Calculated properties

Calculations on monoclinic YSc$_{2}$Rh$_{3}$Ni$_{6}$ (C2/m) with PBEsol yield an energy of mixing from ScRhNi2 and YRhNi2 in the P4/mmm structure of 6.934 meV/atom, a Poisson's ratio (Hill average) of 0.315, a longitudinal speed of sound in a polycrystal of 5.525 km/s, a transverse speed of sound in a polycrystal of 2.872 km/s and an elastic Debye temperature of 401.9 K.